{"formula": "monoclinic (P21/c) HfO2 with Li on 6.25% of the cation sites and compensating vacancies on 4.69% of the O sites", "case": "stress-free, one quasi-random Hf30Li2O61 cell", "xc": "GGA-PBEsol", "one third of the trace of the static dielectric tensor at fixed strain": 17.2, "lowest principal clamped static permittivity ε^S": 14.9, "ε2^S (static, ε1^S ≤ ε2^S ≤ ε3^S, principal values)": 18.0, "largest eigenvalue of the static dielectric tensor at fixed strain": 18.7}
{"formula": "polar orthorhombic (Pca21) Hf0.5Zr0.5O2 with Y on 3.12% of the cation sites and P on 3.12% of the cation sites", "case": "stress-free, one quasi-random Hf15Zr15YPO64 cell", "xc": "r²SCAN", "one third of the trace of the static dielectric tensor at fixed strain": 24.0, "long-axis (a) static dielectric constant, strain-clamped": 20.5, "κ along b (static, fixed strain)": 25.4, "static dielectric constant along the polar c axis at fixed strain": 26.2}
{"formula": "vacancy-compensated Sc-doped Hf0.25Zr0.75O2 (monoclinic, P21/c) with 12.5% Sc on cation sites and 3.12% vacancies on O sites", "case": "stress-free, one quasi-random Zr21Hf7Sc4O62 cell", "xc": "GGA-PBEsol", "one third of the trace of the static dielectric tensor at fixed strain": 19.3, "lowest principal clamped static permittivity ε^S": 16.5, "ε2^S (static, ε1^S ≤ ε2^S ≤ ε3^S, principal values)": 20.2, "largest eigenvalue of the static dielectric tensor at fixed strain": 21.1}
{"formula": "tetragonal (P42/nmc) HfO2 with Sc on 12.5% of the cation sites and Mo on 6.25% of the cation sites", "case": "stress-free, one quasi-random Hf26Sc4Mo2O64 cell", "xc": "r²SCAN", "remark": "the same calculation in r2SCAN+rVV10 missed its lab check; the tetragonal cell is distorted, and is tetragonal only on average", "one third of the trace of the static dielectric tensor at fixed strain": 32.9, "lowest principal clamped static permittivity ε^S": 22.1, "ε2^S (static, ε1^S ≤ ε2^S ≤ ε3^S, principal values)": 35.0, "largest eigenvalue of the static dielectric tensor at fixed strain": 41.6}
{"formula": "Y/Mo co-substituted HfO2 (monoclinic, P21/c) with cation fractions of 6.25% and 3.12%, respectively", "case": "stress-free, one quasi-random Hf29Y2MoO64 cell", "xc": "HSE06", "one third of the trace of the static dielectric tensor at fixed strain": 18.0, "lowest principal clamped static permittivity ε^S": 14.7, "ε2^S (static, ε1^S ≤ ε2^S ≤ ε3^S, principal values)": 18.5, "largest eigenvalue of the static dielectric tensor at fixed strain": 20.7}
{"formula": "vacancy-compensated Ho-doped HfO2 (monoclinic, P21/c) with 6.25% Ho on cation sites and 1.56% vacancies on O sites", "case": "stress-free, one quasi-random Hf30Ho2O63 cell", "xc": "r2SCAN+rVV10", "one third of the trace of the static dielectric tensor at fixed strain": 17.0, "lowest principal clamped static permittivity ε^S": 14.3, "ε2^S (static, ε1^S ≤ ε2^S ≤ ε3^S, principal values)": 17.5, "largest eigenvalue of the static dielectric tensor at fixed strain": 19.1}
{"formula": "LaLuO3 (perovskite)", "case": "(111) film at -2% biaxial strain, space group P21/c, pseudocubic axes a ≤ b ≤ c, single domain at 0 K and fixed strain", "xc": "LDA", "remark": "not checked against measurements", "mean zero-frequency dielectric permittivity ε(0)": 27.3, "out-of-plane static dielectric constant": 28.1, "static dielectric constant along a": 30.8, "static permittivity in the b direction": 25.6, "static dielectric constant along c": 25.6}
{"formula": "perovskite SrHfO3 with 1 La for Sr and 1 K for Sr in 8 formula units", "case": "lowest arrangement found, stress-free, space group Pm, pseudocubic axes a ≤ b ≤ c, single domain at 0 K and fixed strain", "xc": "r2SCAN+rVV10 with PBEsol's Born charges and ε∞", "remark": "this method missed its lab check", "mean zero-frequency dielectric permittivity ε(0)": 27.3, "static dielectric constant along a": 27.2, "static permittivity in the b direction": 28.8, "static dielectric constant along c": 25.9}